Computed values

crystal & system & method & remark & result \\
\hline
HfO$_{2}$($\bar{1}$11) (monoclinic, fluorinated, F coverage 18.3 nm⁻²) & N atom (bonded to 2 C and Zr, and to Hf of the surface; one of 2 alike) of intact adsorbed Zr(NMe2)4, coverage = 0.76/nm2 & PBEsol ΔSCF on r2SCAN+rVV10 geometries & its lab check passed, but had no case like this; the surface is metastable, as it has a lower form; a bond of the surface opens & binding energy E$_{b}$ of the nitrogen 1s level with respect to the vacuum level of the surface without adsorbates (calibrated to one measured line) 404.96 eV \\
(10$\bar{1}$0) face of beta-Si$_{3}$N$_{4}$ bearing 4.5 NH$_{2}$ and 4.5 NH species per square nanometre & surface N atom (bonded to 3 H and Si; donating an H bond to Br, donating 2 H bonds to N; level with the adsorbate-free surface's top heavy atom) beside reacted HBr (split into Br (with no bond to the surface) and H (on N)), coverage = 0.76/nm2 & r2SCAN ΔSCF on r2SCAN+rVV10 geometries & its lab check passed, but had no case like this; other products may be lower & binding energy E$_{b}$ of the nitrogen 1s level with respect to the vacuum level of the surface without adsorbates (calibrated to one measured line) 404.26 eV; ΔBE(N 1s) vs. the substrate peak 2.92 eV; initial-state contribution to the N 1s core-level shift relative to the substrate peak 2.04 eV; relaxation contribution to the N 1s chemical shift with respect to the substrate peak 0.88 eV \\